HSE06@PBE gives rock-salt FLi (uniaxial strain ε = +1% along [001]) a calculated smallest direct gap of 11.35 eV. Measurements on unstrained FLi (Fm-3m) find a band gap of 13.6 eV (direct).